Simulation summary

Within rev-vdW-DF2, a single Zn adatom on β-Si3N4(10-10) with 4.5 NH2 and 4.5 NH per nm² (non-reacted adsorption configuration) (remark: the same calculation in r2SCAN+rVV10 missed its lab check) is found to have a binding energy relative to the free atom (positive = bound) of 0.20 eV. a single Mn adatom on θ-TaN(0001), with a full layer of NH in the places of the next N (unreacted with the surface) was studied in r²SCAN+rVV10 (remark: this method missed its lab check; rests on an intact structure that is metastable against reacting with the surface; the program warned about an electronic state; the slab's magnetism may be an artefact; an idealized termination), where its binding energy relative to the free atom (positive = bound) equals 2.63 eV. an isolated Ag atom on a single MoSe₂ layer (non-reacted adsorption configuration) was studied in rev-vdW-DF2 (remark: the same calculation in r2SCAN+rVV10 missed its lab check), where its binding energy relative to the free atom (positive = bound) equals 0.70 eV. a single Zn adatom on clean ZrN(100) (non-reacted adsorption configuration) was studied in r²SCAN+rVV10 (remark: this method missed its lab check), where its binding energy relative to the free atom (positive = bound) equals 0.93 eV. Within HSE06+D3(BJ)//r²SCAN+rVV10, a single Fe adatom on Si(111) with one CH₃ on each top Si atom (non-reacted adsorption configuration) (remark: the same calculation in r2SCAN+rVV10 missed its lab check; may include a change of the surface itself; an atom lies within the surface) is found to have a binding energy relative to the free atom (positive = bound) of 2.11 eV. Within HSE06+D3(BJ)//r²SCAN+rVV10, a single indium adatom supported on monolayer SnS₂ in the 1T phase (non-reacted adsorption configuration) (remark: the same calculation in r2SCAN+rVV10 missed its lab check) is found to have a binding energy relative to the free atom (positive = bound) of 2.34 eV. In/Ag(111) (single adatom) (non-reacted adsorption configuration) was studied in r²SCAN+rVV10 (remark: this method missed its lab check), where its binding energy relative to the free atom (positive = bound) equals 2.41 eV. one Re adatom on unpassivated Ge(100) with buckled Ge–Ge dimers in a p(2×2) arrangement (with any surface reaction taken into account) was studied in r²SCAN+rVV10 (remark: this method missed its lab check; an atom lies within the surface; it reacts with the surface, and a lower structure may well be missing), where its binding energy relative to the free atom (positive = bound) equals 6.31 eV. Within DFT (PBEsol), a single Ag adatom on bare RuO2(110) (unreacted with the surface) (remark: the same calculation in r2SCAN+rVV10 missed its lab check; the slab's magnetism may be an artefact) is found to have a binding energy relative to the free atom (positive = bound) of 1.64 eV. Within r²SCAN+rVV10, a single W adatom on hydroxylated monoclinic HfO2(-111), with 2.3 terminal OH and 2.3 bridging OH per nm² (unreacted with the surface) (remark: this method missed its lab check; rests on an intact structure that is metastable against reacting with the surface) is found to have a binding energy relative to the free atom (positive = bound) of 2.37 eV. a single Ru adatom on 4H-SiC(0001), with one H on each top Si atom (including any reaction with the surface) was studied in r²SCAN+rVV10 (remark: this method missed its lab check; it reacts with the surface, and a lower structure may well be missing), where its binding energy relative to the free atom (positive = bound) equals 3.64 eV. a single Ta adatom on clean RuAl(110) (non-reacted adsorption configuration) was studied in RPBE (remark: the same calculation in r2SCAN+rVV10 missed its lab check), where its binding energy relative to the free atom (positive = bound) equals 6.72 eV.